Calculated properties

Ru(0001) (clean surface), reaction [C4H9Si]H* + Hf(NMe2)4 → [C4H9Si]Hf(NMe2)3* + HNMe2 (Hf(NMe2)4 = tetrakis(dimethylamido)hafnium) at a full inhibitor layer of butylsilane (bound by SiH3(nBu) → SiC4H10* + H2; 6.3 per nm²), less one molecule per cell,, 1.57 nm² cell, gas at 10 Pa by transition-state theory on r²SCAN+rVV10 (remark: not checked against measurements; from a constrained structure, not a true saddle; the reference layer relaxed to a lower form; with estimated vibrations) → log10 of the forward prefactor in s⁻¹ at 250 °C, with the adsorbed state as the initial state 8.6, common logarithm of the forward reaction rate coefficient (per second, from the adsorbed state) at 250 °C -66.2
a-HfO2 slab with 6.7 surface OH per nm², reaction O-H* + Si3H8 → O-SiH2(SiH3)* + SiH4, 1.19 nm² cell, gas at 10 Pa by transition-state theory on r²SCAN+rVV10 (remark: this method missed its lab check on sticking probabilities; one patch of a glass that a learned potential made; with estimated vibrations) → log10 of the forward prefactor in s⁻¹ at 250 °C, with the adsorbed state as the initial state 10.7, common logarithm of the forward reaction rate coefficient (per second, from the adsorbed state) at 250 °C 1.0
bare W(110), reaction [C4H9S]* + AlMe2(OiPr) → Me* + [C4H9S]AlMe(OiPr) (AlMe2(OiPr) = isopropoxodimethylaluminium) at a full inhibitor layer of butanethiol (bound by BuSH → C4H9S* + ½ H2; 6.1 per nm²), 1.48 nm² cell, gas at 10 Pa by transition-state theory on r²SCAN+rVV10 (remark: not checked against measurements; an inhibitor lifts off the surface, over an unknown barrier; from a constrained structure, not a true saddle; with estimated vibrations) → log10 of the forward prefactor in s⁻¹ at 250 °C, with the adsorbed state as the initial state 10.7, common logarithm of the forward reaction rate coefficient (per second, from the adsorbed state) at 250 °C -21.1
bare TiN(100) surface, reaction RuCpEt(CO)2 → C9H9O2Ru* + H* (by C-H scission, with the H going to the surface's N; RuCpEt(CO)2 = dicarbonyl(cyclopentadienyl)(ethyl)ruthenium), 1.16 nm² cell, gas at 10 Pa by transition-state theory on r²SCAN+rVV10 (remark: this method missed its lab check on sticking probabilities; with estimated vibrations) → log10 of the forward prefactor in s⁻¹ at 250 °C, with the adsorbed state as the initial state 12.7, common logarithm of the forward reaction rate coefficient (per second, from the adsorbed state) at 250 °C -2.8